vdW-DF-cx predicts that KLiHgF6 in P312 has an elastic stiffness c33 of 26.78 GPa, an elastic stiffness c44 of 13.15 GPa, a Hill-averaged Poisson ratio of 0.348, a longitudinal wave speed c_L in a polycrystal of 2.966 km/s, a v_t (polycrystal) of 1.430 km/s and a Θ_D (elastic) of 187.1 K. PBEsol gives tetragonal TiHf4N4 in #87 an elastic stiffness c33 of 469.9 GPa, an elastic stiffness c44 of 116.3 GPa, a Hill-averaged Poisson ratio of 0.263, a longitudinal wave speed c_L in a polycrystal of 5.820 km/s, a v_t (polycrystal) of 3.301 km/s and a Θ_D (elastic) of 475.1 K. PBEsol gives tetragonal Y2SiSe in #141 an elastic stiffness c33 of 179.2 GPa, an elastic stiffness c44 of 30.93 GPa, a Hill-averaged Poisson ratio of 0.240, a longitudinal wave speed c_L in a polycrystal of 5.308 km/s, a v_t (polycrystal) of 3.104 km/s and a Θ_D (elastic) of 357.3 K. PBEsol gives hexagonal NiY8 in #189 an elastic stiffness c33 of 83.91 GPa, an elastic stiffness c44 of 31.93 GPa and a Hill-averaged Poisson ratio of 0.267. PBEsol predicts that TaRu3Al2 in P4/mmm has an elastic stiffness c33 of 406.4 GPa, an elastic stiffness c44 of 108.0 GPa, a Hill-averaged Poisson ratio of 0.277, a longitudinal wave speed c_L in a polycrystal of 6.152 km/s, a v_t (polycrystal) of 3.415 km/s and a Θ_D (elastic) of 469.6 K. PBEsol predicts that KPtF6 in R-3m has an elastic stiffness c33 of 32.59 GPa, an elastic stiffness c44 of 6.21 GPa, a Hill-averaged Poisson ratio of 0.316, a longitudinal wave speed c_L in a polycrystal of 2.414 km/s, a v_t (polycrystal) of 1.253 km/s and a Θ_D (elastic) of 168.3 K. PBEsol gives tetragonal ordered Mg0.25Cd0.5Hg0.25Se in #121 an elastic stiffness c33 of 62.89 GPa, an elastic stiffness c44 of 21.82 GPa, a Hill-averaged Poisson ratio of 0.366, a longitudinal wave speed c_L in a polycrystal of 3.515 km/s, a v_t (polycrystal) of 1.614 km/s and a Θ_D (elastic) of 178.6 K. r²SCAN predicts that tetragonal In4Mo2Sc in #139 has an elastic stiffness c33 of 230.1 GPa, an elastic stiffness c44 of 48.58 GPa and a Hill-averaged Poisson ratio of 0.333. PBEsol predicts that tetragonal GaLa5Se4 in #87 has an elastic stiffness c33 of 176.5 GPa, an elastic stiffness c44 of 20.10 GPa, a Hill-averaged Poisson ratio of 0.283, a longitudinal wave speed c_L in a polycrystal of 4.275 km/s, a v_t (polycrystal) of 2.353 km/s and a Θ_D (elastic) of 257.6 K. PBEsol gives tetragonal Au6PdMg in #139 an elastic stiffness c33 of 182.2 GPa, an elastic stiffness c44 of 36.16 GPa, a Hill-averaged Poisson ratio of 0.410, a longitudinal wave speed c_L in a polycrystal of 3.472 km/s, a v_t (polycrystal) of 1.355 km/s and a Θ_D (elastic) of 179.4 K. PBEsol predicts that tetragonal WNb4Ge3 in #140 has an elastic stiffness c33 of 369.8 GPa, an elastic stiffness c44 of 90.25 GPa, a Hill-averaged Poisson ratio of 0.274, a longitudinal wave speed c_L in a polycrystal of 5.975 km/s, a v_t (polycrystal) of 3.336 km/s and a Θ_D (elastic) of 438.6 K. PBEsol predicts that tetragonal Zn5AgPt4 in #123 has an elastic stiffness c33 of 207.8 GPa, an elastic stiffness c44 of 78.01 GPa, a Hill-averaged Poisson ratio of 0.328, a longitudinal wave speed c_L in a polycrystal of 4.324 km/s, a v_t (polycrystal) of 2.188 km/s and a Θ_D (elastic) of 301.3 K.